Computed values

compound  symmetry  functional  remark  E_f [eV atom⁻¹]
MoReS4  Pmmn  DFT (r2SCAN)  doubtful: it includes the strain energy of another functional's geometry  -0.67